Crystal & System & Method & Remark & Mean ICOHP of the intact O–Zr back bonds before modification, for surface O bonded to 1 H of the added atoms [eV] & avg. ICOHP (O–Zr back bonds, intact), after modification, surface O bound to 1 added H [eV] \\
\hline
initially bare monoclinic ZrO2(-111), after adsorbing 1.5 HBr per nm² & 1.33 nm² cell & r2SCAN+rVV10 & from a provisional projection & -6.47 & -3.95 \\